With r²SCAN+D3(BJ), we obtain for Mg2Cd2Te3S (Cm) (remark: doubtful: it includes the strain energy of another functional's geometry) an energy of mixing ΔE_mix (reference states: MgCdS2 and MgCdTe2, both in space group Cm) of 10.07 meV atom⁻¹.